DFT results

CrTe (chromium(II) telluride), thin (10-10)-oriented layer, ≈10-Å-thick layer | HSE06 | magnetic moment per atom 2.00 Bohr magnetons per atom
orthorhombic WVGe4 (No. 22) | PBE | magnetic moment per atom 0.10 Bohr magnetons per atom